Task: estimate the PBEsol result for the (100) face of Np2Rh2In in P4/mbm, #127 (t_film = 7.5 Å).
Answer: net spin moment 1.43 Bohr magnetons per atom

Q: What does HSE06 give for the (001) face of TiVO4 in Pmma, #51 (t_film = 9.4 Å)?
A: The net spin moment is 0.17 Bohr magnetons per atom.